Task: estimate the RPBE//rev-vdW-DF2 result for the reaction Ru(EtCp)(dmpd)* + O* → Ru(CH3C(CH)CHC(CH2)CH3)(EtCp)* + OH* on Ru(0001) precovered with 7.5 O per nm² (1.59 nm² cell, dmpd: 2,4-dimethylpentadienyl) (remark: the clean surface's cell may differ in width).
Answer: change in apparent activation energy relative to the clean surface, both measured from the gas phase 0.33 eV

Task: estimate the r2SCAN+rVV10//rev-vdW-DF2 result for the elementary step MoCl5* → MoCl4* + Cl* on NH-covered Mo(110) with 5.3 preadsorbed NH per nm² (cell cross-section 1.12 nm^2) (remark: the same calculation in rev-vdW-DF2 missed its lab check on clean surfaces' barriers; the layer rearranges into a higher form than its reference, and a lower one may exist; the clean surface's value is doubtful; further bonds break past the saddle).
Answer: change in apparent activation energy relative to the clean surface, both measured from the gas phase 0.52 eV

Task: estimate the r2SCAN+rVV10//rev-vdW-DF2 result for the formation of Rh* and F* from RhF* on the Rh(111) surface with B preadsorbed at an areal density of 23.8 nm⁻² (cell cross-section 1.01 nm^2) (remark: the same calculation in rev-vdW-DF2 missed its lab check on clean surfaces' barriers; the layer has a lower arrangement that the search missed; the saddle has no imaginary mode on a rigid slab; the surface itself rearranges; counts from the reactant's rearranged layer; the slab's lower magnetic state isn't used).
Answer: change in apparent activation energy relative to the clean surface, both measured from the gas phase -2.48 eV

Task: estimate the optB88-vdW//rev-vdW-DF2 result for IrF6(a) → IrF5(a) + F(a) on the Ir(111) surface with a preadsorbed silicon density of 7.8 atoms/nm² (cell cross-section 1.03 nm^2) (remark: the same calculation in rev-vdW-DF2 missed its lab check on clean surfaces' barriers; the surface itself rearranges; it binds differently on the clean surface; further bonds break past the saddle; the top lies below the separated reactants or products).
Answer: change in apparent activation energy relative to the clean surface, both measured from the gas phase -2.38 eV

Task: estimate the r2SCAN+rVV10//rev-vdW-DF2 result for TiI4* dissociation to TiI3* + I* over Ti-precovered (17.6 nm⁻²), Si-terminated C54-TiSi2(111) (cell cross-section 1.36 nm^2) (remark: the same calculation in rev-vdW-DF2 missed its lab check on clean surfaces' barriers; the clean surface's value is doubtful).
Answer: change in apparent activation energy relative to the clean surface, both measured from the gas phase -5.19 eV

Q: What does rev-vdW-DF2 give for the reaction cyclo[CCCHCHCH]* → CHCHCCCH* on Co/Si-terminated CoSi(100) precovered with 16.2 Si per nm² (cell cross-section 1.17 nm^2) (remark: this method missed its lab check on clean surfaces' barriers; the barrier may be far too high, as the path may not begin at the reactant's lowest pose; the surface itself rearranges; the layer rearranges into a lower form than its reference; the layer is metastable)?
A: The change in apparent activation energy relative to the clean surface, both measured from the gas phase is 0.44 eV.

Task: estimate the optB88-vdW//rev-vdW-DF2 result for the reaction SiCl2SiCl3* → SiCl3* + SiCl2* on Si-terminated tetragonal MoSi2(112) precovered with 7.3 N per nm² (cell cross-section 1.24 nm^2) (remark: the same calculation in rev-vdW-DF2 missed its lab check on clean surfaces' barriers; the layer has a lower arrangement that the search missed; the surface itself rearranges; may include a further rebuilding of the surface; a lower path, on which other bonds change too, may exist; the clean surface's value is doubtful).
Answer: change in apparent activation energy relative to the clean surface, both measured from the gas phase 0.98 eV

Q: What does RPBE//rev-vdW-DF2 give for the reaction H2* → 2 H* on Al/Sc-terminated Al3Sc(111) precovered with 13.8 Al per nm² (cell cross-section 1.16 nm^2) (remark: only an estimate, as no saddle converged; it binds differently on the clean surface)?
A: The change in apparent activation energy relative to the clean surface, both measured from the gas phase is 0.46 eV.